Calculated properties

rev-vdW-DF2 run on low-cristobalite SiO2(101) (single-silanol coverage: 4.9 nm⁻²), band of the Si-O stretch of OH bonded to Si (mixed with the bend of OH bonded to Si; motion of the slab's own bonds; the higher in wavenumber of 2 such; one mode per cell) at the reacting site after the step O-Hf(C5H5)(NMe2)2* → O-HfH(C5H5)(NMe2)* + MeN=CH2 (earlier: HfCp(NMe2)3 binds at O-H and loses NMe2 as HNMe2), 1.6 nm² per periodic cell (remark: the product may have lower forms) finished: mean length of the stretching bonds = 1.626 Å